formula	symmetry	method	remark	highest Γ-point phonon frequency [cm⁻¹]
CdAc2O4	I4/mmm	MACE-MPA-0 (machine-learned potential)	without LO-TO splitting	650